At the r²SCAN level, Zr$_{4}$GaAlC$_{2}$ [P-6m2, #187] shows a magnitude of e²qQ/h at the Al site of 19.0 MHz, a highest Al NQR frequency of 5.71 MHz, an EFG tensor eigenvalue V$_{zz}$ for C of 0.23 ×10²¹ V/m² and a C quadrupolar asymmetry parameter η$_{Q}$ of 0.00.
At the r²SCAN level, SrRhSn [C2/m, #12] shows a hyperbolic spectral bandwidth Δ(ħω) of 0.00 eV and an avg. Im ε$_{inter}$ for λ from 800 to 2500 nm of 24.
At the r²SCAN level, Ba$_{4}$YNb$_{3}$O$_{12}$ [Im-3m, #229] shows a DOS(E$_{F}$) of 0.29 per eV per atom.
At the r²SCAN level, LaCo$_{3}$Ni$_{2}$ [P6/mmm, #191] shows a μ_La of -0.18 Bohr magnetons, a μ_Co of 1.80 Bohr magnetons and a μ_Ni of 0.34 Bohr magnetons.